{"formula": "one Pb adatom on free-standing monolayer 1H-MoS2 with one Mo replaced by Nb", "xc": "RPBE on r2SCAN+rVV10 geometries", "remark": "not checked against measurements", "permeation barrier across the sheet, referenced to the landing site [eV]": 8.36}
{"formula": "single V atom on unsupported 1H-phase WSe2 monolayer with one substitutional O at an upper-face Se site", "xc": "HSE06+rVV10 on r2SCAN+rVV10 geometries", "remark": "not checked against measurements; the path crosses beside the opening; from below, a trap on the path costs more to leave; assumes that the spin changes freely", "crossing barrier from the upper face to the lower face, with the landed adatom as initial state [eV]": 2.08, "energy barrier for penetration through the sheet from below, measured from the landing site [eV]": 1.60}
{"formula": "one F atom on free-standing graphene with a divacancy whose 4 rim atoms are replaced by O", "xc": "r2SCAN+rVV10", "remark": "r2SCAN+rVV10 missed the one such barrier measured; the atom probably desorbs more easily than it passes", "activation energy for crossing the sheet from the site where it lands [eV]": 4.40}
{"formula": "single Pb atom on free-standing monolayer 1H-WSe2 with a V_WSe6 vacancy complex (one W and its six Se neighbours missing)", "xc": "r2SCAN+rVV10", "remark": "not checked against measurements; the empty opening is metastable; the atom falls into the opening, which then holds it; leaving the opening costs more", "permeation barrier across the sheet, referenced to the landing site [eV]": 0.00}
{"formula": "single Y atom on freestanding 1T-HfSe2 monolayer with two Se vacancies at nearest sites on opposite faces", "xc": "rev-vdW-DF2 on r2SCAN+rVV10 geometries", "remark": "not checked against measurements; may not be converged; the empty opening is metastable", "permeation barrier across the sheet, referenced to the landing site [eV]": 1.03, "penetration barrier through the sheet from the most stable site [eV]": 1.03}
{"formula": "one Sr atom on a free-standing octahedral (1T) HfSe2 monolayer missing one Se atom from its upper face", "xc": "r2SCAN+rVV10", "remark": "not checked against measurements; may not be converged; assumes that the spin changes freely", "crossing barrier from the upper face to the lower face, with the landed adatom as initial state [eV]": 3.33, "energy barrier for penetration through the sheet from below, measured from the landing site [eV]": 2.88}
{"formula": "one Nb atom on free-standing graphene with a divacancy whose 4 rim atoms are replaced by N and O in turn", "xc": "HSE06+rVV10 on r2SCAN+rVV10 geometries", "remark": "not checked against measurements; a trap on the path costs more to leave; leaving the opening costs more", "permeation barrier across the sheet, referenced to the landing site [eV]": 0.96}
{"formula": "one selenium atom on free-standing monolayer hexagonal BN with a B monovacancy whose 3 surrounding atoms are replaced by O", "xc": "RPBE-D3(0) on r2SCAN+rVV10 geometries", "remark": "r2SCAN+rVV10 missed the one such barrier measured; bonds of the sheet break open; the atom probably desorbs more easily than it passes; partly strain, at r2SCAN+rVV10's lattice constant", "activation energy for crossing the sheet from the site where it lands [eV]": 3.23}
{"formula": "one Nb atom on free-standing monolayer 1H-MoS2 with Nb in place of one Mo", "xc": "HSE06+rVV10 on r2SCAN+rVV10 geometries", "remark": "not checked against measurements; a trap on the path costs more to leave; assumes that the spin changes freely", "permeation barrier across the sheet, referenced to the landing site [eV]": 2.41}
{"formula": "one Sn atom on free-standing monolayer 1T-PtSe2 with one Pt vacancy", "xc": "r2SCAN+rVV10", "remark": "not checked against measurements; may not be converged; the atom pulls one of the sheet's from its place; a trap on the path costs more to leave; from below, a trap on the path costs more to leave; assumes that the spin changes freely; leaving the opening costs more", "crossing barrier from the upper face to the lower face, with the landed adatom as initial state [eV]": 1.06, "energy barrier for penetration through the sheet from below, measured from the landing site [eV]": 1.15}
{"formula": "single Zr atom on freestanding pristine monolayer InSe", "xc": "HSE06+rVV10 on r2SCAN+rVV10 geometries", "remark": "not checked against measurements; may not be converged; a trap on the path costs more to leave; the highest hop lies on one face, not in the crossing; this method shows no barrier at that structure", "permeation barrier across the sheet, referenced to the landing site [eV]": -0.05}
{"formula": "one Cd atom on free-standing monolayer 1T-SnS2 with two S vacancies, one in each face and as close as they can be", "xc": "rev-vdW-DF2 on r2SCAN+rVV10 geometries", "remark": "not checked against measurements", "permeation barrier across the sheet, referenced to the landing site [eV]": 0.79}